First-principles data

Formula, Symmetry, Case, Functional, Result
triclinic Sb17S27(001) slab, P1, "2.5 S (out of 3 S) termination above 3 Sb and, on the other side, 0.5 S (out of 3 S) termination above Sb", r2SCAN+rVV10, average surface energy of the two slab faces 0.29 J m-2; isotropic part of the mean tensile surface stress 0.1 N/m
La3Pt3Bi4, I-43d, "(100) surface, ending in LaPt over 2 Bi and, on the other side, ending in 2 Bi over La2Pt2", r2SCAN+rVV10, average surface energy of the two slab faces 1.07 J m-2; isotropic part of the mean tensile surface stress 0.3 N/m
orthorhombic Mn3Pd5(110) slab, Cmmm, "MnPd termination above Pd and, on the other side, Pd termination above Mn", r2SCAN meta-GGA, average surface energy of the two slab faces 1.78 J m-2; isotropic part of the mean tensile surface stress 1.2 N/m
tetragonal Pd8Ge(100) slab, I4/mmm, "Pd2Ge termination above 3 Pd and, on the other side, 3 Pd termination above 3 Pd", r2SCAN meta-GGA, average surface energy of the two slab faces 1.60 J m-2; isotropic part of the mean tensile surface stress 1.5 N/m
monoclinic Zn3Mn3O8(001) slab, C2/m, "Mn termination above Zn and, on the other side, Zn termination above O", r2SCAN meta-GGA, average surface energy of the two slab faces 1.41 J m-2; isotropic part of the mean tensile surface stress -1.2 N/m
Zn3N2, Ia-3, "(110) surface, ending in Zn2N over Zn2N2 and, on the other side, ending in Zn over Zn2N", r2SCAN meta-GGA, average surface energy of the two slab faces 1.10 J m-2; isotropic part of the mean tensile surface stress 0.2 N/m
tetragonal Cd2SnSiAs4(001) slab, I-4, half a layer of CdSn termination above 2 As, r2SCAN+rVV10, average surface energy of the two slab faces 0.97 J m-2; isotropic part of the mean tensile surface stress 1.6 N/m
monoclinic AgCoTe4(20-1) slab, C2/m, "Te termination above Ag and, on the other side, Te termination above Co", r2SCAN+rVV10, average surface energy of the two slab faces 0.66 J m-2; isotropic part of the mean tensile surface stress 1.1 N/m
cubic TaH2(100) slab, Fm-3m, "2 H termination above Ta and, on the other side, Ta termination above 2 H", r2SCAN meta-GGA, average surface energy of the two slab faces 2.10 J m-2; isotropic part of the mean tensile surface stress 1.9 N/m
tetragonal NbGa2Al(001) slab, I-4m2, "NbGa termination above GaAl and, on the other side, GaAl termination above NbGa", r2SCAN meta-GGA, average surface energy of the two slab faces 1.76 J m-2; isotropic part of the mean tensile surface stress 2.7 N/m
BaAl2Si2, Cmcm, "(001) surface, ending in Ba over Si and, on the other side, ending in Si over Al", r2SCAN meta-GGA, average surface energy of the two slab faces 0.89 J m-2; isotropic part of the mean tensile surface stress -0.3 N/m
Sb8Te3, R-3m, "(0001) surface, ending in Te over Sb and, on the other side, ending in Sb over Sb, Sb, Sb and Sb", r2SCAN+rVV10, average surface energy of the two slab faces 0.21 J m-2; isotropic part of the mean tensile surface stress 0.7 N/m
monoclinic Y2Bi2O7(001) slab, P21, "O termination above Bi, O and O and, on the other side, O termination above Bi", r2SCAN meta-GGA, average surface energy of the two slab faces 0.70 J m-2; lowest empty surface level below the bottom of the conduction band 0.27 eV; isotropic part of the mean tensile surface stress 2.3 N/m
Y3AgAu2In3, P-62m, "(0001) surface, ending in Y3Ag over Au2In3 and, on the other side, ending in Au2In3 over Y3Ag", r2SCAN meta-GGA, average surface energy of the two slab faces 1.28 J m-2; isotropic part of the mean tensile surface stress 1.2 N/m
Heusler ScNi2Sn(111) slab, Fm-3m, "Sc termination above Ni and, on the other side, Ni termination above Sn", r2SCAN meta-GGA, average surface energy of the two slab faces 1.60 J m-2; isotropic part of the mean tensile surface stress 2.2 N/m
Ba2LuSbO6, Fm-3m, "(100) surface, ending in O over 2 Ba and, on the other side, ending in LuSbO4 over O", r2SCAN meta-GGA, average surface energy of the two slab faces 1.20 J m-2; energy of occupied surface states above the valence band maximum 0.49 eV; lowest empty surface level below the bottom of the conduction band 1.59 eV; isotropic part of the mean tensile surface stress 2.0 N/m